First-principles data

[PBE0-D3(BJ)//ωB97X-D3(BJ)] addition reaction Mo((CH3)3CN)2(N(CH3)2)2 + N2H4 → Mo((CH3)3CNH)((CH3)3CN)(N(CH3)2)2(NH2NH) in the gas phase (remark: not checked against measurements): H(TS) − H(separated reactants) at 298 K on the singlet (S = 0) surface = 88.9 kJ/mol
[r2SCAN-D4//ωB97X-D3(BJ)] gas-phase protolysis Rh(C2H4)2(acac) + N2H4 → Rh(NH2NH)(C2H4)2 + Hacac, Hacac: acetylacetone (enol), acac: acetylacetonate (remark: the same calculation in ωB97M-V missed its lab check on activation energies; the saddle lies below the separated products; a lower saddle may exist): H(TS) − H(separated reactants) at 298 K on the singlet (S = 0) surface = 77.3 kJ/mol
[ωB97M-V//ωB97X-D3(BJ)] the gas-phase ligand exchange ReF6 + SiH2Cl2 → ReClF5 + SiH2ClF (remark: not checked against measurements; strong spin-orbit coupling is left out): activation enthalpy at 298 K relative to the separated reactants on the doublet surface = 102.6 kJ/mol
[r2SCAN-D4//ωB97X-D3(BJ)] gas-phase formation of Hf(SiHCl2)I3 and HI from HfI4 and SiH2Cl2 by silylation (remark: not checked against measurements; the saddle lies below the separated products): H(TS) − H(separated reactants) at 298 K on the singlet (S = 0) surface = 176.4 kJ/mol
[CCSD(T)//ωB97X-D3(BJ)] gas-phase proton-transfer reaction W(OH)3Cl3 + H2O → W(OH)4Cl2 + HCl (remark: the same calculation in ωB97M-V missed its lab check on activation energies; a lower saddle may exist; its basis overbinds saddles with such heavy atoms, so the barrier is probably too low): H(TS) − H(separated reactants) at 298 K on the singlet (S = 0) surface = 51.0 kJ/mol
[PBE0-D3(BJ)//ωB97X-D3(BJ)] the gas-phase insertion RhH(CO)4 + SiF2 → Rh(SiHF2)(CO)4 (remark: the same calculation in ωB97M-V missed its lab check on activation energies): H(TS) − H(separated reactants) at 298 K on the singlet (S = 0) surface = 62.4 kJ/mol
[PW6B95-D3(BJ)//ωB97X-D3(BJ)] the gas-phase protolysis Al(N(CH3)2)3 + PH3 → Al(N(CH3)2)2(PH2) + HN(CH3)2 (remark: the same calculation in ωB97M-V missed its lab check on activation energies): H(TS) − H(separated reactants) at 298 K on the singlet (S = 0) surface = 59.5 kJ/mol
[PBE0-D3(BJ)//ωB97X-D3(BJ)] homogeneous gas reaction Ga(C2H5)3 + NH2 → Ga(C2H4)(C2H5)2 + NH3 (abstraction route) (remark: the same calculation in ωB97M-V missed its lab check on activation energies): activation enthalpy at 298 K relative to the separated reactants on the doublet surface = -71.0 kJ/mol
[r2SCAN-D4//ωB97X-D3(BJ)] gas-phase reaction HfCp2Cl2 + cyclo[CH2SiH2CH2SiH2] → Hf(CH2SiH2CH2SiH2(cyclo[CHCHCHCHCH]))CpCl2, second reactant: a molecular model of a carbosilane ring of two Si; surface modeled: a low-k organosilicate (remark: not checked against measurements; another of the model's groups binds in the highest saddle, which may lie too low): H(TS) − H(separated reactants) at 298 K on the singlet (S = 0) surface = 195.9 kJ/mol
[ωB97M-V//ωB97X-D3(BJ)] homogeneous gas reaction IrH(PF3)4 + CH3 → Ir(PF3)4 + CH4 (abstraction route) (remark: this method missed its lab check on activation energies; strong spin-orbit coupling is left out): activation enthalpy at 298 K relative to the separated reactants on the doublet surface = -0.2 kJ/mol
[r2SCAN-D4//ωB97X-D3(BJ)] metathesis reaction BH2CH3 + SiH4 → BH3 + SiH3CH3 in the gas phase (remark: not checked against measurements): H(TS) − H(separated reactants) at 298 K on the singlet (S = 0) surface = 58.4 kJ/mol
[PW6B95-D3(BJ)//ωB97X-D3(BJ)] metathesis reaction VOCl3 + SiH2Cl2 → VH(O)Cl2 + SiHCl3 in the gas phase (remark: not checked against measurements): H(TS) − H(separated reactants) at 298 K on the singlet (S = 0) surface = 87.1 kJ/mol